First-principles data

1. ZrTa2 (P63/mmc), (10-10) surface, 9.6 Å film: EAM (force field) surface formation energy 1.66 J m⁻²
2. tetragonal Rh4Ni3Ge (100) (No. 139), film 5.7 angstroms in thickness: PET-OMat-S (machine-learned potential) surface formation energy 1.94 J m⁻²
3. monoclinic Ti5MoC6 (010) (No. 12), film 13.7 angstroms in thickness: MS-B86bl (remark: doubtful: it includes the strain energy of another functional's geometry) surface formation energy 3.47 J m⁻²
4. orthorhombic RuIrO4 (010) (No. 65), film 6.3 angstroms in thickness: DFT (LDA) (remark: doubtful: it includes the strain energy of another functional's geometry) surface formation energy 1.79 J m⁻²
5. monoclinic Mg2Pd2In3 (100) (No. 12), film 9.1 angstroms in thickness: hybrid DFT (HSE06) (remark: doubtful: it includes the strain energy of another functional's geometry) surface formation energy 0.90 J m⁻²
6. cubic PuBi (110) (No. 225), film 6.7 angstroms in thickness: DFT (LDA) (remark: not the ground state; doubtful: it includes the strain energy of another functional's geometry) surface formation energy 1.15 J m⁻²
7. trigonal Sr2NiCu3Si2 (11-20) (No. 156), film 8.1 angstroms in thickness: MACE-MPA-0 (machine-learned potential) surface formation energy 1.00 J m⁻²
8. MgSc2Ni (P4/mmm), (110) surface, 9.0 Å film: HSE12s (remark: doubtful: it includes the strain energy of another functional's geometry) surface formation energy 1.20 J m⁻²